formula	symmetry	theory	average first-shell bond length around the Ti site [angstrom]
Ti$_{5}$Ge$_{2}$Si$_{3}$	P2/m	PBEsol	2.833
Ta$_{2}$Ti$_{2}$S$_{6}$TeSe	Cm	r²SCAN	2.616